Simulation summary

We ran PBE+D3(BJ) on the S_Se defect (site 4 of 4) in ZrHfSe4 (P-3m1) (site fraction 1/24) and found that its substitution energy E_sub is -0.52 eV. When a neutral N interstitial in InTe (Fm-3m) (32-atom cell, Te-rich) is calculated with MACE-MPA-0 (machine-learned potential), the formation energy E_f is 2.02 eV. When the Si_Al defect (site 3 of 5) in Al5GaAs4Sb2 (P1) (site fraction 1/10) is calculated with DFT (LDA) (remark: doubtful: it includes the strain energy of another functional's geometry), the substitution energy E_sub is 1.65 eV. We ran DFT-PBEsol on a slab cut parallel to the (100) plane of InSb (around 8 angstroms thick, outermost antimony swapped out for phosphorus) and found that its average distance from each atom to its closest neighbor is 2.878 Å, its thickness excluding van der Waals radii is 5.318 Å and its first-neighbor distance from a substitutional site to the film's host atoms is 2.732 Å. When the (110) surface of rock salt ScS (Fm-3m) (14.6-Å-thick slab) is calculated with DFT-r2SCAN (remark: doubtful: it includes the strain energy of another functional's geometry), the surface energy γ is 1.10 J m⁻². When InScSi2O7 (C2) is calculated with DFT-r2SCAN (remark: doubtful: it includes the strain energy of another functional's geometry), the formation enthalpy is -3.00 eV atom⁻¹. We ran r²SCAN+rVV10 on the Cl_S defect (next to 3 Re) in ReSnS4 (P-6m2) (site fraction 1/16) (remark: doubtful: it includes the strain energy of another functional's geometry) and found that its substitution energy E_sub is 1.06 eV. When a 2D slab of AgP2BiSe6 (R-3) (3-layer) is calculated with PBE+D3(BJ) (remark: doubtful), the ionisation energy is 5.56 eV. We ran PBE+D4 on the (11-20) surface of GaInPAs (P3m1) (6.1-Å-thick slab) and found that its electron affinity χ is 4.47 eV. We ran optB86b-vdW on tetragonal SnO (+0.5% biaxial strain in the (001) plane) and found that its electronic density of states near the Fermi level (within about 0.4 eV) is 0.036 states/eV per atom. When the (110) surface of L10 VIr (7.7-Å-thick slab) is calculated with vdW-DF-cx, the vacuum work function is 4.58 eV. We ran MACE-MPA-0 (machine-learned potential) on InGaSbAs (R3m) and found that its average volume per atom is 30.2 Å^3/atom. When the Ge_Al defect (next to 9 Al and 3 Ti) in Al10MoTi (R-3) (site fraction 1/40) is calculated with DFT-PBE, the lattice parameter a is 4.995 Å, the lattice parameter c is 26.48 Å, the ⟨d⟩ from the doped site to its 12 NNs is 2.839 Å and the per-atom volume change ΔV/V0 is 0.023 %. When CuNi2Ir (Pmmm) is calculated with MACE-MPA-0 (machine-learned potential) (remark: without LO-TO splitting), the ω_max(Γ) is 227 1/cm. When TiMgB4 (P6/mmm) is calculated with DFT (LDA), the lattice parameter a is 3.010 Å and the lattice parameter c is 6.697 Å. When the V_Lu[0] defect in cubic Laves phase Al2Lu (24-site supercell) is calculated with DFT-r2SCAN, the electronic density of states near the Fermi level (within about 0.4 eV) is 0.400 states/eV per atom.